First-principles data

Compound & Symmetry & Case & Method & Result \\
\hline
Cd2Ge2SbAs3 & C2 & (30-1) surface & r2SCAN+rVV10 & specific surface energy 0.7 J m⁻² \\
BiS2 & C2/m & - & rev-vdW-DF2 & interlayer slip barrier per unit area 4.66 meV/Å² \\
tetragonal Cu$_2$CdGeTe$_4$ & I$\bar{4}$ & face: (0 0 1) & r2SCAN+rVV10 & Wulff-averaged surface energy 0.50 J m⁻²; largest {hkl} Wulff area fraction 24 %; Wulff shape flatness 1; elongation of the equilibrium crystal habit 1.09; equilibrium crystal shape (ECS) sphericity Ψ 0.96; E$_f$ of a 5 nm nanoparticle -0.075 eV per atom \\
orthorhombic Ca$_3$Zn$_2$Sn$_3$ (010) & Cmcm & - & RPBE & DFT (RPBE) adsorption energy for H* 0.13 eV; ΔE_OH* (RPBE) -1.18 eV; H adsorption energy minus OH adsorption energy (RPBE) 1.31 eV \\